Computed values

| Compound | Space group | System | Method | Result |
|---|---|---|---|---|
| Al2 As2 Ga1 In1 Sb2 | P222 | 2/2 superlattice | DFT-r2SCAN | enthalpy of formation 0.03 eV atom⁻¹ |
| Ni2AlB2 | Cmmm | - | DFT-PBEsol | atomic volume 9.1 Å³/atom |